Crystal	Space group	Theory	Heat of formation [eV atom⁻¹]
LuIr2B2	Fddd	DFT-r2SCAN	-0.8
tetragonal Ba2Ru2HgAs2	#139	r²SCAN+rVV10	-0.8